With HISS, we obtain for hexagonal Hf1 Sn1 Zr1 in P-62m, no. 189 a calculated band gap of 0.0 eV.
With SG4, we obtain for Zn4NiP7 in P1 (middle pair) (remark: doubtful: it includes the strain energy of another functional's geometry) an interaction energy of the pair (negative for attraction) of -0.834 eV.